First-principles data

r2SCAN+rVV10 predicts that the reaction O-AlMe2* + OH → O-AlMe(OH)* + Me (ligand's substitution by a radical; following O-H* + AlMe3 → O-AlMe2* + CH4; the grafted Al is bonded to one O and one OH of the surface) on α-cristobalite SiO₂(101) with a single-silanol surface concentration of 4.9 × 10¹⁴ cm⁻² (1.63 nm² cell) (remark: not checked against measurements; an electron probably moves on adsorption; the surface has already gained unpaired spins) has a transition-state energy above the adsorbed reactants of 0.12 eV.

HSE06-D3(BJ)//r2SCAN+rVV10 predicts that the reaction SnCl4(g) + H* → SnCl3* + HCl(g) (exchange with a surface group; the two bonds swap partners) at a surface Si atom on H-covered Si(001)-2×1 (2.36 nm² cell) (remark: not checked against measurements; a higher saddle may lie on the way; other bonds change too) has a transition-state energy relative to the adsorbed state of 1.07 eV, a saddle-point energy relative to the separated reactants of 0.51 eV, an activation energy of the reverse reaction starting from the adsorbed products of 1.41 eV and an overall activation energy, largest rise from any state to a later one, with desorption included of 1.07 eV.